When LiRh3 (Imm2) is calculated with r²SCAN, the average volume of lithium atoms by Bader partitioning is 3.0 Å3 and the average volume of rhodium atoms by Bader partitioning is 16.6 Å3.